DFT results

Calculations on a silicon monovacancy in AlSiSe3 (P-31m, No. 162) with r2SCAN+rVV10 with HSE06 band edges (remark: further charges may be stable) yield a (0/-2) defect level above the top of the valence band of 1.25 eV and a (0/-2) defect level below the bottom of the conduction band of 1.26 eV. With HSE06, we obtain for a nickel-for-gallium substitution in Ga2AlN3 (Imm2, No. 44) a (+1/0) defect level above the top of the valence band of 0.01 eV, a (+1/0) defect level below the bottom of the conduction band of 3.76 eV, a (0/-1) defect level above the top of the valence band of 1.88 eV and a (0/-1) defect level below the bottom of the conduction band of 1.88 eV. With r²SCAN, we obtain for the lithium-hydrogen pair (Li_Al–H_i) in wurtzite AlN a (+1/0) defect level above the top of the valence band of 0.09 eV, a (0/-1) defect level above the top of the valence band of 0.59 eV and a (-1/-3) defect level above the top of the valence band of 4.40 eV. With r²SCAN, we obtain for In on Hf's site next to Mg on Hf's site in monoclinic HfO2 (P21/c) a (-1/-3) defect level above the top of the valence band of 0.88 eV. Calculations on a lithium-for-magnesium substitution in SrMgF4 (Cmc21, No. 36) with HSE06 (remark: further charges may be stable) yield a (0/-1) defect level above the top of the valence band of 1.32 eV and a (0/-1) defect level below the bottom of the conduction band of 7.80 eV. With HSE06, we obtain for an aluminum-for-magnesium substitution in Mg2ZnO3 (P-3m1, No. 164) a (+1/0) defect level above the top of the valence band of 4.94 eV and a (+1/0) defect level below the bottom of the conduction band of 0.03 eV. With HSE06, we obtain for a gallium-on-bismuth antisite in Bi3GaS6 (Cmc21, No. 36) (site 8b at 0.19 0.4 0.07) a (+4/+2) defect level above the top of the valence band of 0.69 eV, a (+4/+2) defect level below the bottom of the conduction band of 1.46 eV, a (+2/0) defect level above the top of the valence band of 1.58 eV, a (+2/0) defect level below the bottom of the conduction band of 0.56 eV, a (0/-2) defect level above the top of the valence band of 1.78 eV and a (0/-2) defect level below the bottom of the conduction band of 0.36 eV. Calculations on the germanium-vacancy pair (Ge_La–V_La) in A-La2O3 with PBE0 (remark: the host may rearrange around Ge_La–v_La(-4); Ge_La–v_La(-4) may not be converged; Ge_La–v_La can rearrange into a lower defect) yield a (-2/-4) defect level above the top of the valence band of 4.14 eV.